First-principles data

A C atom (bonded to 3 Si at 1.77 to 1.78 Å; 2.1 Å from the defect's centre; 5.9 Å into the 4H-SiC from the interface at the C face (000-1) of 4H-SiC) at a Si vacancy (charge -3; spin moment 1 μB; 3.8 Å into the 4H-SiC from the interface at the C face (000-1) of 4H-SiC) in a stack of SiO₂/4H-SiC structure with polar interfaces was studied in DFT-HSE06 (remark: one small model of the interface), where its ground-state intrinsic atomic orbital (IAO) charge on the carbon atom equals -1.19 e.